First-principles data

We ran r2SCAN meta-GGA on the (010) surface of Co2VN3 (Imm2) (remark: on (010), O next to Co, H to N and V) and found that its transition-state energy for splitting H2O in r2SCAN is -0.78 eV.